Computed values

DFT-r2SCAN run on amorphous InGaZnO4, H atom (of a hydroxyl; nearest O at 1.046 and 1.56 Å; its O has Ga at 1.86 Å (which has 4 O), Ga at 1.91 Å (4 O)) at an O vacancy holding two H (charge +2; as one H on metal and a hydroxyl; the missing O was bonded to 1 In, 1 Ga and 1 Zn; nearest metals Zn at 1.9 Å, Ga at 2.0 Å, In at 2.5 Å, Ga at 2.7 Å and Ga at 3.1 Å) (remark: such values missed their lab check, which had only other elements; a learned potential made the glass) finished: quadrupolar coupling C_Q(²H) = 0.113 MHz, electric-field-gradient (EFG) asymmetry η = 0.17